Q: What does r2SCAN+U shifted to the HSE06 gap give for RbAg2FeV2O8 (space group P-3, no. 147)?
A: The onset of direct absorption at 1 per μm is 3.34 eV, the calculated onset above band gap is 0.14 eV, the onset of direct absorption at 10 per μm is 3.46 eV, the direct absorption at 589 nm is 0.00 per μm and the efficiency of an ideal solar cell 0.5 μm thick by direct absorption is 2.0 %.

Task: estimate the r2SCAN+U+rVV10 shifted to the HSE06 gap result for CrHP2O7·7H2O (space group P-1, no. 2).
Answer: onset of direct absorption at 1 per μm 5.80 eV, calculated onset above band gap 0.09 eV, onset of direct absorption at 10 per μm 7.17 eV, direct absorption at 589 nm 0.00 per μm and efficiency of an ideal solar cell 0.5 μm thick by direct absorption 0.0 %

Q: What does r2SCAN shifted to the HSE06 gap + spin-orbit coupling give for RbPbLaBr6 (space group P-31c)?
A: The onset of direct absorption at 1 per μm is 4.72 eV, the calculated onset above band gap is 0.01 eV, the onset of direct absorption at 10 per μm is 4.72 eV, the direct absorption at 589 nm is 0.00 per μm and the efficiency of an ideal solar cell 0.5 μm thick by direct absorption is 0.0 %.

Q: What does r2SCAN+rVV10 shifted to the HSE06 gap give for RbSrAsCl6 (space group P312)?
A: The onset of direct absorption at 1 per μm is 4.56 eV, the calculated onset above band gap is 0.06 eV, the onset of direct absorption at 10 per μm is 4.61 eV, the direct absorption at 589 nm is 0.00 per μm and the efficiency of an ideal solar cell 0.5 μm thick by direct absorption is 0.0 %.

Q: What does r2SCAN+rVV10 shifted to the HSE06 gap give for cesium bismuth tin chloride (CsBiSnCl6) (space group P312, no. 149)?
A: The onset of direct absorption at 1 per μm is 3.97 eV, the calculated onset above band gap is 0.23 eV, the onset of direct absorption at 10 per μm is 4.97 eV, the direct absorption at 589 nm is 0.00 per μm and the efficiency of an ideal solar cell 0.5 μm thick by direct absorption is 0.1 %.

Q: What does r2SCAN+U+rVV10 shifted to the HSE06 gap give for sodium plutonium vanadium chloride (NaPuVCl6) (space group P-31c, no. 163)?
A: The onset of direct absorption at 1 per μm is 2.88 eV, the calculated onset above band gap is 0.12 eV, the onset of direct absorption at 10 per μm is 5.22 eV, the direct absorption at 589 nm is 0.00 per μm and the efficiency of an ideal solar cell 0.5 μm thick by direct absorption is 4.6 %.

Task: estimate the r2SCAN+rVV10 shifted to the HSE06 gap result for potassium chloride (KCl5) (space group Cm, no. 8).
Answer: onset of direct absorption at 1 per μm 3.91 eV, calculated onset above band gap 0.25 eV, onset of direct absorption at 10 per μm 4.29 eV, direct absorption at 589 nm 0.00 per μm and efficiency of an ideal solar cell 0.5 μm thick by direct absorption 0.1 %

Task: estimate the r2SCAN+rVV10 shifted to the HSE06 gap result for C22H32N6O6 (space group P-1).
Answer: onset of direct absorption at 1 per μm 4.25 eV, calculated onset above band gap 0.01 eV, onset of direct absorption at 10 per μm 4.31 eV, direct absorption at 589 nm 0.00 per μm and efficiency of an ideal solar cell 0.5 μm thick by direct absorption 0.0 %

Task: estimate the r2SCAN shifted to the HSE06 gap result for lead magnesium mercury fluoride (PbMgHgF6) (space group P-31c, no. 163).
Answer: onset of direct absorption at 1 per μm 4.69 eV, calculated onset above band gap 0.30 eV, onset of direct absorption at 10 per μm 4.96 eV, direct absorption at 589 nm 0.00 per μm and efficiency of an ideal solar cell 0.5 μm thick by direct absorption 0.0 %

Task: estimate the r2SCAN shifted to the HSE06 gap result for K3NpO2F5 (space group I4_1/a, no. 88).
Answer: onset of direct absorption at 1 per μm 5.89 eV, calculated onset above band gap 1.89 eV, onset of direct absorption at 10 per μm 5.93 eV, direct absorption at 589 nm 0.00 per μm and efficiency of an ideal solar cell 0.5 μm thick by direct absorption 0.0 %

Task: estimate the r2SCAN+rVV10 shifted to the HSE06 gap result for ZnH2Cl2 (space group P4_2/mmc, no. 131).
Answer: onset of direct absorption at 1 per μm 6.21 eV, calculated onset above band gap 0.00 eV, onset of direct absorption at 10 per μm 6.49 eV, direct absorption at 589 nm 0.00 per μm and efficiency of an ideal solar cell 0.5 μm thick by direct absorption 0.0 %

Task: estimate the r2SCAN+rVV10 shifted to the HSE06 gap result for C3H4KN3OS3 (space group P-1, no. 2).
Answer: onset of direct absorption at 1 per μm 3.37 eV, calculated onset above band gap 0.22 eV, onset of direct absorption at 10 per μm 3.47 eV, direct absorption at 589 nm 0.00 per μm and efficiency of an ideal solar cell 0.5 μm thick by direct absorption 2.1 %